Calculated properties

[optB88-vdW//rev-vdW-DF2] dissociation of adsorbed Al(iPr-amd)(CH3) into adsorbed Al(CH3) and adsorbed iPr-amd on Al-terminated Ni2Al3(10-11), iPr-amd: N,N'-diisopropylacetamidinate (remark: the same calculation in rev-vdW-DF2 missed its lab check; DFT didn't follow the whole path): E_TS − E_IS, with the adsorbed reactant as initial state = 1.33 eV
[rev-vdW-DF2] the reaction Al(CH3)3* → Al(CH3)2* + CH3* on Al-terminated Al3Ta(110) precovered with 3.6 N(CH3)2 per nm², 1.4 nm² cell (remark: this method missed its lab check on clean surfaces' barriers; it may split as it lands; the saddle has no imaginary mode on a rigid slab; the layer rearranges into a higher form than its reference, and a lower one may exist; the barrier may be too low, as DFT didn't follow the whole path; the saddle is mainly another motion than the bond's breaking): E_TS − E_IS, with the adsorbed reactant as initial state = 0.84 eV